DFT results

compound	system	theory	remark	result
O2 adsorbed on Ir(111) precovered with 2.9 PF3 per nm²	1.03 nm² cell	rev-vdW-DF2	-	net atoms-in-molecules (AIM) charge of the adsorbate -0.69 e; adsorbate-induced work function change 0.12 eV; highest harmonic vibrational frequency of the adsorbate 701 cm^-1
CHCHCCHCH/Cu(111) adsorption system	-	rev-vdW-DF2	-	net atoms-in-molecules (AIM) charge of the adsorbate -1.14 e; ΔΦ$_{ads}$ at an area of 0.9 nm² per adsorbate -0.55 eV; highest harmonic vibrational frequency of the adsorbate 2948 cm^-1
Ru(cyclo[C(CHCH$_{3}$)CHCHCHCHCH]) adsorbed on Ru(0001)	-	rev-vdW-DF2	-	net atoms-in-molecules (AIM) charge of the adsorbate -0.44 e; ΔΦ$_{ads}$ at an area of 1.02 nm² per adsorbate -1.43 eV; highest harmonic vibrational frequency of the adsorbate 3078 cm^-1
HF on non-crystalline SiO$_{2}$ with 4.1 F per nm²	not dissociated, surface concentration 0.69E14 cm-2	r²SCAN+rVV10	one small patch, and a learned potential made the glass; the surface is metastable, as it has a lower form	net QTAIM charge of the adsorbate -0.04 e; shift in the local vacuum level above the surface upon adsorption 0.09 eV